First-principles data

Compound, Symmetry, Case, Theory, Remark, Result, experiment
monolayer gallium(II) sulfide stacked on monolayer cadmium iodide, -, -, HSE06 with r²SCAN's spin-orbit shift, -, calculated energy gap of CdI2 3.12 eV; calculated energy gap of GaS 3.30 eV, -
Im-3m Ta(110) on P42/mnm MgF2(110), -, -, r²SCAN+rVV10, this method failed a lab check: work of separation, work of separation 0.823 J/m², -
"Ir2Si(010)/V2GaC(0001) interface, lattice match 2", -, -, r²SCAN+rVV10, -, work of separation 5.76 J/m²; shortest interfacial contact distance 2.39 Å; work function of Ir2Si minus that of V2GaC 0.343 eV, -
erbium monosilicide contact to zinc selenide (110), -, -, DFT-r2SCAN, -, interfacial energy σ -1.11 J/m², -
cubic ZnSe, -, (110) surface plane, DFT-r2SCAN, -, surface energy σ 0.43 J/m², "surface energy 0.6 J/m² ((110) face, fracture energy, fracture experiments)"
I4/mcm Zr2Ni(101) on P-3m1 PtSe2(0001), -, -, r²SCAN+rVV10, -, work of separation 2.56 J/m²; shortest interfacial contact distance 2.33 Å; work function of Zr2Ni minus that of PtSe2 -1.38 eV, -
monoclinic CdTeI, C2/m, -, an estimate of the branch point (r²SCAN+rVV10), -, charge neutrality level (CNL) measured from the top of the valence band 0.69 eV, -
dinickel silicide (100)/antimony selenide (101) interface, -, -, r²SCAN+rVV10, -, shortest interfacial contact distance 2.26 Å; interfacial dipole -0.599 eV, -
titanium ditelluride (0001)/lanthanum monoselenide (100) interface, -, -, r²SCAN+rVV10, -, work of separation 1.11 J/m²; shortest interfacial contact distance 3.18 Å; work function of TiTe2 minus that of LaSe 2.69 eV, -
niobium digermanide (0001)/YNi2(111) interface, -, -, r²SCAN+rVV10, -, work of separation 3.20 J/m²; shortest interfacial contact distance 2.44 Å; work function of NbGe2 minus that of YNi2 0.668 eV, -
Pm(0001)/SiC2N4(111) interface, -, -, r²SCAN+rVV10, -, shortest interfacial contact distance 2.29 Å, -
aluminum diboride (0001)/rhombohedral indium monoselenide (0001) interface, -, -, r²SCAN+rVV10, -, shortest interfacial contact distance 3.31 Å, -